Formula, Symmetry, Case, Theory, Result
B5N3As2, Imm2, -, LDA, density of electronic states g(E) within roughly 0.2 eV on either side of the Fermi level 0.029 states/eV per atom
Y3PdIn2, P-3m1, -, HSE12s, density of electronic states g(E) within roughly 0.2 eV on either side of the Fermi level 0.527 states/eV per atom
MgTiGa2, P4/mmm, +0.8% [001] uniaxial strain, LDA, density of electronic states g(E) within roughly 0.2 eV on either side of the Fermi level 0.385 states/eV per atom; average electron speed at the Fermi level 5.183 10⁵ m/s; strain energy per atom 0.547 meV/atom; axial stress under uniaxial loading (tensile positive) 1.273 GPa
In3GaN2SbP, Cm, -, LDA, density of electronic states g(E) within roughly 0.2 eV on either side of the Fermi level 0.123 states/eV per atom